At the transition-state theory on r2SCAN+rVV10 with RPBE's prefactor level, a lone Al adatom at a square-microfaceted A step on Co(0001) (remark: this method missed its lab check on barriers; the prefactor is assumed, and may be tenfold off) shows an interlayer mass-transport rate per path, exchange mechanism, downward, at 25 °C of 750000 s⁻¹, an interlayer mass-transport rate per path, exchange mechanism, downward, at 100 °C of 1.5e+07 s⁻¹, an interlayer mass-transport rate per path, exchange mechanism, downward, at 250 °C of 4.4e+08 s⁻¹ and an interlayer mass-transport rate per path, exchange mechanism, downward, at 400 °C of 2.9e+09 s⁻¹.
According to transition-state theory on r2SCAN+rVV10 with PBEsol's prefactor, a lone Zr adatom at a square-microfaceted A step on Rh(111) (remark: this method missed its lab check on barriers; the slab's magnetism may be an artefact; the prefactor is assumed, and may be tenfold off) has an interlayer mass-transport rate per path, exchange mechanism, downward, at 25 °C of 2.6e+06 s⁻¹, an interlayer mass-transport rate per path, exchange mechanism, downward, at 100 °C of 4.1e+07 s⁻¹, an interlayer mass-transport rate per path, exchange mechanism, downward, at 250 °C of 9.4e+08 s⁻¹ and an interlayer mass-transport rate per path, exchange mechanism, downward, at 400 °C of 5.3e+09 s⁻¹.